r²SCAN+rVV10 run on C4H12AgCsN2O8S4 [C2/c] finished: formation enthalpy = -0.62 eV atom⁻¹
DFT (r2SCAN) run on Cs2S2O3 [P21/c] finished: formation enthalpy = -1.68 eV atom⁻¹
r²SCAN+rVV10 run on Hg4PaI5 [I4/m] finished: formation enthalpy = -0.49 eV atom⁻¹
DFT (r2SCAN) run on orthorhombic K₂RbH₃ [Immm] finished: formation enthalpy = -0.28 eV atom⁻¹
DFT (r2SCAN) run on orthorhombic Fe₃Y₂Ge₄ [Cmce] finished: formation enthalpy = -0.39 eV atom⁻¹
r²SCAN+rVV10 run on Tl3ErSc2Te6 [C2/m] finished: formation enthalpy = -1.12 eV atom⁻¹
DFT (r2SCAN) run on orthorhombic GaFeTa [Imma] finished: formation enthalpy = -0.25 eV atom⁻¹
DFT (r2SCAN) run on cubic NaRb₇Ge₈ [Pa3̄] finished: formation enthalpy = -0.29 eV atom⁻¹